When a neutral S vacancy in La3Se2S (P-3m1) (24-atom cell, from the pure elements) is calculated with r2SCAN, the E$_{f}$ is 5.3 eV.
When a V$_{Ga}^{0}$ center (site 2 of 2) in InGa$_{3}$Al$_{4}$As$_{8}$ (C2) (32-site supercell, all Δμ = 0 relative to the elemental phases) is calculated with HSE06 (remark: doubtful: it includes the strain energy of another functional's geometry), the E$_{f}$ is 4.2 eV.
We ran r2SCAN on a neutral N vacancy (site 3 of 8) in Ta2W5MoN8 (P1) (32-atom cell, from the pure elements) and found that its E$_{f}$ is 0.0 eV.
When a Ga$_{Y}^{0}$ center in Y$_{2}$AgCu$_{4}$Ga$_{3}$ (P$\bar{4}$m2) (30-site supercell, all Δμ = 0 relative to the elemental phases) is calculated with LDA (remark: doubtful: it includes the strain energy of another functional's geometry), the E$_{f}$ is 3.2 eV.
We ran SCAN on a neutral Nb-on-Cr antisite in Nb2Cr3Al (R-3m) (24-atom cell, from the pure elements) (remark: doubtful: it includes the strain energy of another functional's geometry) and found that its E$_{f}$ is 0.6 eV.
We ran r2SCAN on a V$_{Si}^{0}$ center (site 4 of 5) in SnSi$_{5}$C$_{2}$Ge$_{4}$ (P1) (24-site supercell, all Δμ = 0 relative to the elemental phases) and found that its E$_{f}$ is -0.3 eV.
We ran HSE06 on a v$_{Ta}^{0}$ center (site 2 of 5) in Ta$_{5}$VCN$_{5}$ (P3m1) (48-site supercell, all Δμ = 0 relative to the elemental phases) (remark: doubtful: it includes the strain energy of another functional's geometry) and found that its E$_{f}$ is 4.3 eV.
We ran HSE06 on a neutral As vacancy (next to 1 Al and 3 In) in In2AlAs3 (P21) (48-atom cell, from the pure elements) (remark: doubtful: it includes the strain energy of another functional's geometry) and found that its E$_{f}$ is 3.4 eV.
We ran r2SCAN on a neutral Y vacancy (next to 7 Pd, 6 Y and 1 Zn) in Y3Pd2Zn (P-3m1) (36-atom cell, from the pure elements) and found that its E$_{f}$ is 1.1 eV.
When a neutral Ru vacancy in SrLaRu2Si2 (P4mm) (24-atom cell, from the pure elements) is calculated with rSCAN (remark: doubtful: it includes the strain energy of another functional's geometry), the E$_{f}$ is 2.3 eV.
We ran N12 on a neutral Pt vacancy (10-fold site) in LaPt4Zn6 (P-6m2) (33-atom cell, from the pure elements) (remark: doubtful: it includes the strain energy of another functional's geometry) and found that its E$_{f}$ is 2.1 eV.
We ran HSE06 on a neutral C-on-S antisite in LiCNS (Pnma) (32-atom cell, from the pure elements) (remark: doubtful: it includes the strain energy of another functional's geometry) and found that its E$_{f}$ is 4.5 eV.
We ran HSE06 on a C$_{i}^{0}$ center in Sn$_{2}$Ge$_{5}$C (Pm) (32-site supercell, all Δμ = 0 relative to the elemental phases) (remark: doubtful: it includes the strain energy of another functional's geometry) and found that its E$_{f}$ is 1.8 eV.
We ran r2SCAN on a v$_{F}^{0}$ center (3-fold site) in V$_{2}$OF$_{4}$ (P$\bar{1}$) (28-site supercell, all Δμ = 0 relative to the elemental phases) and found that its E$_{f}$ is 6.1 eV.
When a Ru$_{V}^{0}$ center (site 1 of 2) in V$_{2}$Ru$_{3}$Ir$_{3}$ (Pm) (32-site supercell, all Δμ = 0 relative to the elemental phases) is calculated with PBEsol, the E$_{f}$ is 0.7 eV.
We ran vdW-DF3-opt1 on a Zr$_{Hf}^{0}$ center in Hf$_{3}$Zr$_{3}$IrSb$_{2}$ (P31m) (27-site supercell, all Δμ = 0 relative to the elemental phases) (remark: doubtful: it includes the strain energy of another functional's geometry) and found that its E$_{f}$ is -0.1 eV.
When a B$_{i}^{0}$ center in Ta$_{3}$W$_{2}$Mo$_{3}$ (R$\bar{3}$m) (32-site supercell, all Δμ = 0 relative to the elemental phases) is calculated with MACE-MPA-0 (machine-learned potential), the E$_{f}$ is 1.4 eV.
When a neutral Mo vacancy in MoSiC2 (P-4m2) (32-atom cell, from the pure elements) is calculated with r2SCAN, the E$_{f}$ is 1.5 eV.
We ran r2SCAN+rVV10 on a V$_{O}^{0}$ center (site 5 of 5) in TaNbO$_{5}$ (Cc) (28-site supercell, all Δμ = 0 relative to the elemental phases) and found that its E$_{f}$ is 4.9 eV.
When a V$_{Ir}^{0}$ center (site 2 of 3) in Sc$_{6}$Ir$_{5}$Pt (Cmmm) (36-site supercell, all Δμ = 0 relative to the elemental phases) is calculated with BEEF-vdW (remark: doubtful: it includes the strain energy of another functional's geometry), the E$_{f}$ is 2.0 eV.
When a neutral Mg vacancy (site 3 of 3) in Mg3Cd5Te8 (Pm) (32-atom cell, from the pure elements) is calculated with PBEsol (remark: doubtful), the E$_{f}$ is 3.7 eV.
We ran PET-MAD-S 1.6 (machine-learned potential) on a Sr$_{i}^{0}$ center in Sr$_{3}$Ga$_{3}$Al$_{2}$ (P2$_{1}$/m) (32-site supercell, all Δμ = 0 relative to the elemental phases) and found that its E$_{f}$ is 2.3 eV.
When a neutral Ir vacancy (5-fold site) in LaIr2GeP (P4/nmm) (30-atom cell, from the pure elements) is calculated with HSE06 (remark: doubtful: it includes the strain energy of another functional's geometry), the E$_{f}$ is 1.5 eV.
We ran r2SCAN+SOC on a V$_{Te}^{0}$ center (4-fold site) in BaMo$_{6}$Te$_{8}$ (R$\bar{3}$) (30-site supercell, all Δμ = 0 relative to the elemental phases) (remark: doubtful: it includes the strain energy of another functional's geometry) and found that its E$_{f}$ is 2.8 eV.